First-principles data

DFT-PBEsol run on ordered Mg₀.₂₅Cd₀.₅Zn₀.₂₅O (Amm2, #38), neutral magnesium vacancy defect (Vac_Mg), 32-atom cell (remark: doubtful: the moment doesn't fit the electron count, so bands are partly filled on this k-mesh) finished: cell spin magnetic moment = 1.843 μB, largest local spin magnetic moment μ_spin = 0.357 μB
optB88-vdW run on ordered In₀.₂₅Ga₀.₂₅Al₀.₅N (Cm, #8), neutral interstitial gallium (Gaᵢ), 32-atom cell (remark: doubtful: the moment doesn't fit the electron count, so bands are partly filled on this k-mesh) finished: cell spin magnetic moment = 0.886 μB, largest local spin magnetic moment μ_spin = 0.154 μB
DFT-PBE run on ordered Ba₂Hg₀.₅Cd₀.₅Sn (10-10) (R-3m, #166), 5.2 Å film finished: nearest-neighbor distance averaged over all atoms = 3.428 angstrom, vertical distance between the film's topmost and bottommost nuclei = 3.983 angstrom, minimum nearest-neighbour distance = 3.300 angstrom
DFT-PBE run on PtTiGe₂ (010) (Pmc2₁, #26), 12.9 Å film finished: E_surf = 1.2 J/m²
DFT-PBEsol run on CuNi₃Pt₂, (001) film, about 12 Å thick ({101} on the underlying tetragonal axes), with Co for the outermost Ni finished: DOS near E_F (about ±0.2 eV) = 1.281 states/eV per atom, spin polarization near the Fermi level = -49.27 %, largest local spin magnetic moment μ_spin = 1.788 μB
PBE+D3(BJ) run on MoSSe (Pm), sheet, 1 layer (remark: doubtful) finished: E_vac − E_CBM = 4.3 eV
PBE+D3(BJ) run on WNbS₄ (Cm, #8), sheet, 1 layer finished: energy of cleavage = 0.6 J/m²
SevenNet-0 (machine-learned potential) run on ZrHf₂CN₂ (Imm2, #44) finished: G_H = 113.8 GPa, VRH Young's modulus = 295.1 GPa